Computed values

At the r²SCAN level, CoBe2 (I4/mmm) shows a cell volume per atom of 8.3 Å³/atom.
At the r2SCAN+rVV10 level, ThTe (Fm-3m) shows a magnetic moment of 0.00 μB per atom.
At the r2SCAN+rVV10 level, Al₂InRbTe₅ (#8) shows a mass per unit volume of 4.62 g/cm^3 and a cohesive energy of the solid of 3.27 eV atom⁻¹.
According to r²SCAN, ReAsO₆ (#148) has a cell volume per atom of 10.7 Å³/atom.
According to HSE06, LiAgF4 (I4/mcm) has a theoretical E_g of 3.13 eV.
According to r2SCAN+rVV10, Cd₇Au₆F₂ (#71) has a magnetic moment of 0.00 μB per atom.
At the r²SCAN level, OsDyB₂ (#62) shows a mean linear thermal expansion coefficient at 300 K within the full quasi-harmonic approximation (r2SCAN) of 6.8 ppm/K and a fraction of the positive contribution to thermal expansion canceled by modes with negative Grüneisen parameters at 300 K (r2SCAN) of 0.0 %.
At the HSE06 level, Li4TcO5 (I4/m) shows a formation energy per atom of -1.79 eV atom⁻¹.
At the r2SCAN+rVV10 level, Ba4P2O (I4mm) shows a formation energy per atom of -1.71 eV atom⁻¹.
At the GGA-PBEsol level, AlSc₂Ge (#225) shows a formation energy per atom of -0.49 eV atom⁻¹.
At the HSE06 level, Na2CdSe2 (I-42d) shows a theoretical E_g of 2.24 eV.
At the HSE06 level, VNbS₆ (#2) shows a theoretical min. direct gap of 1.45 eV.
According to G₀W₀@r2SCAN (with r2SCAN's spin-orbit coupling added), CsSbO₂ (#15) has a theoretical E_g^dir (G0W0+SOC) of 4.41 eV and a theoretical E_g,dir − E_g (G0W0+SOC) of 0.02 eV.
At the r²SCAN level, Y(CO₃)F (yttrium fluorocarbonate) (#190) shows a mass per unit volume of 4.44 g/cm^3, an energy above the convex hull of competing phases of -25 meV atom⁻¹ and a cohesive energy of the solid of 6.44 eV atom⁻¹.
At the r2SCAN+rVV10 level, In₅Sb (#12) shows a cell volume per atom of 26.4 Å³/atom.
At the r2SCAN+rVV10 level, K6CdTe4 (P63mc) shows a formation energy per atom of -1.15 eV atom⁻¹.
At the r²SCAN level, Pd₃CaH (#221) shows a mass per unit volume of 8.51 g/cm^3, an energy above the convex hull of competing phases of 35 meV atom⁻¹, a cohesive energy of the solid of 3.86 eV atom⁻¹ and a density of states at the Fermi level of 0.26 per eV per atom.
According to r2SCAN+rVV10, BiLiCs₂Cl₆ (#225) has a frequency of the lowest-lying optical mode of 39 cm^-1 and a maximum phonon frequency ω_max of 283 cm^-1.
At the r²SCAN level, K₂TiF₆ (potassium hexafluorotitanate) (#164) shows a magnetic moment of 0.00 μB per atom.
At the PBE, from the optical spectrum level, Al₄Pt₄Mg (#166) (wavelength: 633, thickness: 10) shows an intraband plasma frequency of 5.46 eV.
According to r2SCAN+rVV10, Ga₂GeS₄ (#164) has a cell volume per atom of 21.4 Å³/atom.
According to r²SCAN, CuSr₂Tl₂O₆ (#139) has a mass per unit volume of 7.72 g/cm^3, a cohesive energy of the solid of 4.24 eV atom⁻¹ and a density of states at the Fermi level of 0.115 per eV per atom.
At the r²SCAN level, LaKGeSe₄ (#4) shows a theoretical E_g of 2.11 eV.
According to HSE06, RaHfSeS2 (I4/mcm) has a theoretical min. direct gap of 1.86 eV.